Computed values

According to r2SCAN+rVV10, triclinic Pd2GeP2Se (space group P-1, triclinic) has a ρ of 6.44 g/cc, a signed distance to the hull of all other phases (positive above) of 116 meV atom⁻¹ and a cohesion energy of 4.15 eV atom⁻¹.
At the r2SCAN level, triclinic Cs3NaAl4O8 (space group P-1, triclinic) shows a ρ of 3.85 g/cc, a signed distance to the hull of all other phases (positive above) of 85 meV atom⁻¹ and a cohesion energy of 5.21 eV atom⁻¹.
At the r2SCAN level, tetragonal Ti3TaO8 (space group P-4m2, tetragonal) shows a ρ of 5.27 g/cc, a signed distance to the hull of all other phases (positive above) of 10 meV atom⁻¹, a cohesion energy of 6.96 eV atom⁻¹ and a N(E_F) of 0.22 per eV per atom.
At the vdW-DF-cx level, Re2C (space group R3m) shows a ρ of 18.44 g/cc, a signed distance to the hull of all other phases (positive above) of 125 meV atom⁻¹ and a N(E_F) of 0.37 per eV per atom.